Calculated properties

ScSnO2 in R-3m
functional: HSE06
density of states within about 0.2 eV of the Fermi energy: 0.092 states/eV per atom

Ca2MgAu in P4/mmm, (110) facet, film 10.2 angstroms in thickness
functional: HSE06
remark: doubtful
density of states within about 0.2 eV of the Fermi energy: 0.708 states/eV per atom

BaFe2Se4 in I4/m, (101) facet, film 12.9 angstroms in thickness
functional: PBEsol
remark: not the ground state; doubtful
density of states within about 0.2 eV of the Fermi energy: 0.979 states/eV per atom

VRh5 in Cmmm
functional: HSE06
density of states within about 0.2 eV of the Fermi energy: 0.519 states/eV per atom

WMo2Al8 in C2/m, (100) surface, 13.5 Å film
functional: HSE06
density of states within about 0.2 eV of the Fermi energy: 0.267 states/eV per atom

Zr3RhPd2Al3 in P-62m, (10-10) facet, film 18.5 angstroms in thickness
functional: r2SCAN
density of states within about 0.2 eV of the Fermi energy: 0.655 states/eV per atom

ordered Ta0.5Nb0.5Co in P2_1/m, (010) facet, film 5.9 angstroms in thickness
functional: OFR2
density of states within about 0.2 eV of the Fermi energy: 1.102 states/eV per atom

Mo2Zn in P-3m1, (10-10) facet, film 15.3 angstroms in thickness
functional: PBEsol
density of states within about 0.2 eV of the Fermi energy: 0.721 states/eV per atom